| Crystal | Space group | System | Method | Remark | Result |
|---|---|---|---|---|---|
| Cs4TeSe | P4/mmm | - | HISS+SOC | without LO-TO splitting | top optical phonon 94 cm-1 |
| Ti2PtAu | P4/mmm | - | PBEsol | - | bulk modulus 191 GPa |
| TiAg | Pmma | +2.4% biaxial strain in the (010) plane | HSE06 | - | net moment 0.76 μB/atom |
| beta-Cr2P2O7 | - | - | HSE06 | not the ground state | net moment 0.73 μB/atom |